First-principles data

adsorbate-free 2×1-reconstructed Si(001) surface in a 4-dimer simulation cell, neutral Sn atom on Si's site, lateral cell area of 1.18 nm² by r2SCAN+rVV10 (remark: this method missed its lab check) => energy change on moving the atom from the ninth to the sixth layer -0.02 eV
chlorine-passivated silicon (001) surface with 2×1 periodicity, neutral Pb atom on Si's site, lateral cell area of 2.36 nm² by r2SCAN+rVV10 (remark: this method missed its lab check) => energy change on moving the atom from the ninth to the sixth layer -0.02 eV
clean Si(001)-2×1, calculated in a cell of four dimers, neutral Ge atom on Si's site, lateral cell size 1.18 nm² by HSE06-D3(BJ)//r2SCAN+rVV10 (remark: r2SCAN+rVV10 missed its lab check) => segregation energy from the ninth atomic layer to the sixth atomic layer (negative if favourable) 0.00 eV
hydrogen-passivated germanium (001) surface with 2×1 periodicity, neutral Sb atom on Ge's site, lateral cell area of 1.28 nm² by rev-vdW-DF2//r2SCAN+rVV10 (remark: r2SCAN+rVV10 missed its lab check) => energy change on moving the atom from the ninth to the sixth layer -0.05 eV, segregation energy from the ninth atomic layer to the top atomic layer, with that site's H gone to the gas as ½ H2 (negative if favourable) -1.14 eV
H-passivated Si(001)-(2×1) with −3.0% biaxial in-plane strain, neutral C atom on Si's site, lateral cell area of 2.22 nm² by rev-vdW-DF2//r2SCAN+rVV10 (remark: r2SCAN+rVV10 missed its lab check) => energy change on moving the atom from the ninth to the sixth layer -0.04 eV
clean Ge(001)-(2×1) under −3.0% biaxial strain, neutral B atom on Ge's site, lateral cell area of 1.20 nm² by HSE06-D3(BJ)//r2SCAN+rVV10 (remark: r2SCAN+rVV10 missed its lab check) => energy change on moving the atom from the ninth to the sixth layer -0.02 eV
adsorbate-free 2×1-reconstructed Si(001) surface in a 4-dimer simulation cell, neutral Ga atom on Si's site, lateral cell area of 1.18 nm² by r2SCAN+rVV10 (remark: this method missed its lab check; may include the trapping of the dopant's carrier) => energy change on moving the atom from the ninth to the sixth layer -0.02 eV
2×1 reconstruction of the clean Si(001) surface, neutral P atom on Si's site, lateral cell area of 2.36 nm² by HSE06-D3(BJ)//r2SCAN+rVV10 (remark: r2SCAN+rVV10 missed its lab check; its electronic state is in doubt) => energy change on moving the atom from the ninth to the sixth layer -0.14 eV
hydrogen-passivated germanium (001) surface with 2×1 periodicity, neutral C atom on Ge's site, lateral cell area of 1.28 nm² by rev-vdW-DF2//r2SCAN+rVV10 (remark: r2SCAN+rVV10 missed its lab check) => energy change on moving the atom from the ninth to the sixth layer -0.03 eV
hydrogen-passivated germanium (001) surface with 2×1 periodicity, neutral P atom on Ge's site, lateral cell area of 1.28 nm² by r2SCAN+rVV10 (remark: this method missed its lab check) => energy change on moving the atom from the ninth to the sixth layer -0.02 eV, segregation energy from the ninth atomic layer to the top atomic layer, with that site's H gone to the gas as ½ H2 (negative if favourable) -0.84 eV
bromine-passivated silicon (001) surface with 2×1 periodicity, neutral As atom on Si's site, lateral cell area of 2.36 nm² by RPBE//r2SCAN+rVV10 (remark: r2SCAN+rVV10 missed its lab check) => energy change on moving the atom from the ninth to the sixth layer 0.01 eV, segregation energy from the ninth atomic layer to the top atomic layer, with that site's Br gone to the gas as ½ Br2 (negative if favourable) -0.14 eV
Cl-covered Ge(001)-2×1, neutral Ga atom on Ge's site, 1.28 nm² cell by rev-vdW-DF2//r2SCAN+rVV10 (remark: r2SCAN+rVV10 missed its lab check) => energy change on moving the atom from the ninth to the sixth layer 0.00 eV, segregation energy from the ninth atomic layer to the top atomic layer, with that site's Cl gone to the gas as ½ Cl2 (negative if favourable) 1.80 eV
chlorine-passivated germanium (001) surface with 2×1 periodicity, neutral Sn atom on Ge's site, lateral cell area of 1.28 nm² by HSE06-D3(BJ)//r2SCAN+rVV10 (remark: r2SCAN+rVV10 missed its lab check) => energy change on moving the atom from the ninth to the sixth layer -0.01 eV